crystal, space group, case, theory, shortest carbon-cobalt distance [Å], C offset from the nearest ideal Co position [Å], jump length λ of the carbon atom [Å]
Co, P63/mmc, "C migration by the interstitial mechanism, ferromagnetic, at the highest saddle for diffusion within the (001) plane, C next to 6 Co", RPBE, 1.73, 1.25, 2.52